Calculated properties

the gas-phase reaction SiCl4(PMe3) → SiCl4 + PMe3 was studied in CCSD(T)//PBE0-D3(BJ) (remark: not checked against measurements), where its bond dissociation enthalpy at 298 K equals 8.3 kJ/mol.
The reaction O-H* + Zr(NEtMe)4 → O-Zr(NEtMe)3* + HNEtMe (first ligand exchange) on α-cristobalite SiO2(101) surface with a single-silanol density of 4.9 nm⁻² (in-plane supercell area 1.63 nm²) was studied in rev-vdW-DF2//r2SCAN+rVV10 (remark: not checked against measurements), where its reaction energy (from the separated reactants to the separated products, at the best site found) equals -1.87 eV.
Within ωB97X-D3(BJ), the product complex of the gas-phase silylation Ir(MeCp)(cod) + SiH4 → Ir(SiH3)(cod) + MeCpH (singlet; MeCpH: 1-methylcyclopentadiene, cod: 1,5-cyclooctadiene) is found to have a Ir-C distance (bond that the reaction breaks) of 2.17 Å, a Ir-C Mayer bond order (bond that the reaction breaks) of 2.14, a H-Si distance (bond that the reaction breaks) of 2.61 Å, a H-Si Mayer bond order (bond that the reaction breaks) of 0.00, a Ir-Si distance (bond that the reaction forms) of 2.38 Å and a Ir-Si Mayer bond order (bond that the reaction forms) of 0.85.
an isolated neutral C–K atom pair (lowest-energy state found, zero impact parameter, as a function of c.m. collision energy) was studied in scalar-relativistic ωB97M-V (remark: not checked against measurements), where its distance of closest approach (at 1000 eV) equals 0.3175 Å and its distance of closest approach (at 3000 eV) equals 0.1883 Å.